Ag4As2Ba (space group P4_2/mnm, tetragonal) was studied in rev-vdW-DF2, where its density of states within about 0.4 eV of the Fermi level equals 0.257 states/eV per atom.